Calculated properties

We ran TASK on B substituting for C close to the interface between SiO2 and 4H-SiC(11-20) (2.2 Å into the 4H-SiC from interface 1) (remark: one site in one model; includes a wider rearrangement of the stack; the same calculation in HSE06 missed its lab check) and found that its Fermi level above the 4H-SiC VBM at which charge states +1 and -1 have equal formation energy is 0.80 eV.